Relaxed structures from a DFT study of the gas-phase abstraction Ti(CH3)2Cp2 + Cl → Ti(CH2)(CH3)Cp2 + HCl

They can include metastable forms and fragments. Learned potentials proposed many of the starting structures.

The reactants' complex (12 C, 1 Cl, 16 H and 1 Ti atoms, doublet), relaxed in ωB97X-D3(BJ):
30
pbc="F F F"
Ti 0.106 0.017 -0.086
C 0.423 0.903 1.878
H 0.455 1.995 1.975
H 1.167 0.427 2.531
H -0.669 0.524 2.182
C 2.105 0.658 -0.515
H 2.385 0.368 -1.543
H 2.832 0.198 0.169
H 2.201 1.752 -0.436
C -0.187 1.635 -1.796
H 0.655 1.943 -2.413
C -0.593 2.235 -0.584
H -0.104 3.075 -0.095
C -1.726 1.534 -0.1
H -2.253 1.724 0.836
C -2.01 0.49 -1.005
H -2.819 -0.232 -0.909
C -1.049 0.543 -2.052
H -1 -0.118 -2.916
C -0.387 -2.143 -0.884
H -0.923 -2.272 -1.823
C -0.976 -2 0.4
H -2.04 -1.995 0.636
C 0.07 -1.886 1.346
H -0.067 -1.755 2.418
C 1.296 -1.92 0.649
H 2.285 -1.816 1.092
C 1.016 -2.079 -0.731
H 1.753 -2.123 -1.533
Cl -1.946 0.318 3.311
